{"compound": "yttrium orthotantalate", "space_group": "I-4m2", "method": "DFT (PBEsol)", "remark": "doubtful", "CBM effective mass [m0]": 0.49}
{"compound": "AsSbS3", "space_group": "C2/m", "method": "rVV10", "CBM effective mass [m0]": 0.27}
{"compound": "CdSnGe2O7", "space_group": "C2", "method": "r2SCAN meta-GGA", "CBM effective mass [m0]": 0.25}
{"compound": "BaSrTiSnO6", "space_group": "Pmmm", "method": "rSCAN", "CBM effective mass [m0]": 0.39}
{"compound": "SiSbAsO7", "space_group": "P63", "method": "DFT (PBEsol)", "CBM effective mass [m0]": 0.48}
{"compound": "Cs4Te5Se", "space_group": "Cm", "method": "PW91", "CBM effective mass [m0]": 0.44}
{"compound": "AlBP2", "space_group": "Pmc21", "method": "SCAN", "CBM effective mass [m0]": 0.36}
{"compound": "SrTe2O6", "space_group": "Cmcm", "method": "r2SCAN meta-GGA", "CBM effective mass [m0]": 1.16}